{"formula": "Pd₆SiAs", "sg": "Pmc2₁, #26", "xc": "MS2", "net moment [μB/atom]": 0.0}
{"formula": "Ga₂Zr", "sg": "Cmmm, #65", "xc": "r2SCAN meta-GGA", "bulk modulus [GPa]": 109}
{"formula": "KYO2", "sg": "R-3m", "case": "(0001) surface", "xc": "r2SCAN meta-GGA", "surface energy [J/m2]": 0.8}
{"formula": "AgTiRuO6", "sg": "Cmmm", "case": "(100) surface", "xc": "r2SCAN meta-GGA", "surface energy [J/m2]": 0.7}
{"formula": "ScTi3Pt3AuGe4", "sg": "Pmm2", "xc": "DFT (PBEsol)", "energy of formation [eV/atom]": -0.8}
{"formula": "Ta₂Nd₃CaN₆", "sg": "C2/m, #12", "xc": "r2SCAN meta-GGA", "shear modulus [GPa]": 114, "Young's modulus [GPa]": 282}
{"formula": "BeCu₂SiS₄", "sg": "I4̄2m, #121", "xc": "r2SCAN meta-GGA", "volume [Å³/atom]": 17}
{"formula": "CaLaSiO3N", "sg": "Pnma", "xc": "HSE06 hybrid DFT", "calculated band gap [eV]": 3.7}
{"formula": "Li₂P₂Se₆", "sg": "C2/m, #12", "case": "(110) surface plane", "xc": "r²SCAN+rVV10", "remark": "perhaps lowered by a distortion", "surface energy [J/m2]": 0.2}
{"formula": "wolframite-type gallium tantalate", "sg": "P2/c, #13", "case": "Fᵢ", "xc": "r²SCAN, against HSE06's band edges", "defect's acceptor level, above the valence-band top [eV]": 2.38, "defect's deepest level, from the nearer band edge [eV]": 2.38}
{"formula": "Sn₄Cd₂Cu₈GdLiSe₄S₁₂", "sg": "Pm, #6", "xc": "r2SCAN meta-GGA", "volume [Å³/atom]": 22}
{"formula": "Na3Li(SO4)2", "sg": "P-1", "xc": "HSE06 hybrid DFT", "calculated least direct gap [eV]": 7.48}
{"formula": "SnOs₄Hf₃", "sg": "Im3̄m, #229", "xc": "r2SCAN meta-GGA", "energy of formation [eV/atom]": -0.5}
{"formula": "YInS2", "sg": "R-3m", "xc": "r²SCAN+rVV10", "net moment [μB/atom]": 0.0}
{"formula": "Zr₁₀C₉", "sg": "C2/c, #15", "case": "(111̄) surface plane", "xc": "r2SCAN meta-GGA", "work function [eV]": 2.7}
{"formula": "Mg₅GdSr₅LiO₁₂", "sg": "P2₁, #4", "xc": "r2SCAN meta-GGA", "energy of formation [eV/atom]": -2.9}
{"formula": "V₁₆IrMg₃₀LiO₇₂", "sg": "P3, #143", "xc": "r2SCAN meta-GGA", "volume [Å³/atom]": 10}
{"formula": "AgZn2AlTe4", "sg": "I-4", "xc": "HSE06+D3", "energy of formation [eV/atom]": -0.4}
{"formula": "Ti₆Na₂O₁₁", "sg": "C2/m, #12", "xc": "r2SCAN meta-GGA", "largest atomic moment [μB]": 0.34, "magnetisation [T]": 0.00, "size of the spin polarisation at Fermi level [%]": 0.00, "lead of parallel spins over the best other order [meV per magnetic atom]": -19}
{"formula": "MgNb2O6", "sg": "C2", "experiment": "MgNb2O6 (columbite, Pbcn): density 5.04 g/cm³", "xc": "DFT (PBEsol)", "density [g/cm³]": 4.55, "energy above competing phases [meV/atom]": 66}
{"formula": "BeBa₅B₂N₆", "sg": "P4/mmm, #123", "case": "(110) surface plane", "xc": "r²SCAN+rVV10", "remark": "perhaps lowered by a distortion", "surface energy [J/m2]": 1.6}
{"formula": "Nd₂Ir₂O₇ (neodymium iridate)", "sg": "Fd3̄m, #227", "case": "neutral V(O), μ_O at the O-rich limit", "xc": "r2SCAN meta-GGA", "defect formation energy [eV]": 4.2}
{"formula": "LiLuY2Al2Hf2O12", "sg": "I-42d", "xc": "HSEsol", "calculated band gap [eV]": 6.5}
{"formula": "CuP₂O₆ (copper(II) metaphosphate)", "sg": "C2/c, #15", "case": "(100) surface plane", "xc": "r2SCAN meta-GGA", "ionization energy [eV]": 7.6}
{"formula": "Sn₃ZrO₈", "sg": "Pmn2₁, #31", "case": "(001) surface plane", "xc": "r2SCAN meta-GGA", "surface energy [J/m2]": 1.4}
{"formula": "Zn2SnSiN4", "sg": "Pna21", "xc": "HSE06 hybrid DFT", "calculated least direct gap [eV]": 2.85, "calculated band gap with spin-orbit coupling [eV]": 2.85}
{"formula": "Ta₂IrAlO₈", "sg": "P4̄2₁m, #113", "case": "(110) surface plane", "xc": "r2SCAN meta-GGA", "ionization energy [eV]": 6.1}
{"formula": "LaIrO3", "sg": "Pnma", "xc": "r2SCAN meta-GGA", "volume [Å³/atom]": 13}
{"formula": "Mg₄C₃N₆Cl₂", "sg": "P3̄m1, #164", "xc": "r²SCAN+rVV10", "volume [Å³/atom]": 13}
{"formula": "Zr₅Ge₃Te", "sg": "Pc, #7", "case": "treated as non-magnetic", "xc": "r2SCAN meta-GGA", "energy of formation [eV/atom]": -0.9}
{"formula": "Cr2Ta2S7", "sg": "P3", "case": "(3-2-12) surface", "xc": "r2SCAN meta-GGA", "surface energy [J/m2]": 0.6}
{"formula": "Co₃NiTe₈", "sg": "P2/m, #10", "xc": "r2SCAN meta-GGA", "energy of formation [eV/atom]": -0.1}